DFT results

We ran r2SCAN on skippenite (Bi2Se2Te) (remark: doubtful: it includes the strain energy of another functional's geometry) and found that its energy relative to the Pm structure is 12.21 meV/atom.